Crystal & Symmetry & Case & Method & Electron work function [eV] \\
\hline
(10-10) CaRh3Zn2 surface & P6/mmm & - & DFT (PBEsol) & 3.10 \\
(103) La2Pd5Si2 surface & P4/mmm & - & DFT (r2SCAN) & 3.50 \\
(0001) NaTi5O4 surface & P-3m1 & - & r2SCAN+rVV10 & 2.93 \\
(213) Rh5CuIn6 surface & Pmmn & - & r2SCAN+rVV10 & 4.70 \\
(110) La5NSe4 surface & P-1 & - & DFT (r2SCAN) & 2.16 \\
(111) TiZnGa2 surface & P4/mmm & - & DFT (r2SCAN) & 4.30 \\
(112) Ca4LaPd3 surface & I4/mcm & - & DFT (r2SCAN) & 2.56 \\
(150) LaRuSi2 surface & Cmcm & - & DFT (r2SCAN) & 3.74 \\
(311) Au2HfAl surface & Fm-3m & - & DFT (r2SCAN) & 4.09 \\
(201) BaSb3 surface & C2/m & - & r2SCAN+rVV10 & 3.87 \\
CoNi3P8 & R-3 & (0001) surface, no spin & DFT (r2SCAN) & 5.13 \\
(001) CsCu7 surface & C2/m & - & r2SCAN+rVV10 & 2.05 \\
CoCuAl2 & Cmme & (110) surface, no spin & DFT (r2SCAN) & 4.73 \\
(10-10) CdHf2Zr2N3 surface & P63/mmc & - & DFT (r2SCAN) & 3.29 \\
(310) Pt3InSn5 surface & C2/c & - & DFT (r2SCAN) & 4.27 \\
(211) NbMnCo2 surface & Fm-3m & - & DFT (r2SCAN) & 4.04 \\
(21-31) Ti2MnCo3 surface & R-3m & - & DFT (r2SCAN) & 3.85 \\
(0001) Ta2CN2H2 surface & R-3m & - & r2SCAN+D4 & 2.34 \\
(0001) ordered K0.25Na0.75 surface & P63/mmc & - & DFT (r2SCAN) & 2.64 \\
(0001) Zr3Bi2N2 surface & R-3m & - & DFT (r2SCAN) & 4.02 \\
(021) V3C surface & Cmcm & - & DFT (r2SCAN) & 4.34 \\
(211) LiCu3 surface & Pm-3m & - & DFT (r2SCAN) & 3.74 \\
(112) NiB surface & P42/nmc & no spin & DFT (r2SCAN) & 5.27 \\
(100) Sc4Ru3In surface & P4/mmm & - & DFT (r2SCAN) & 3.91 \\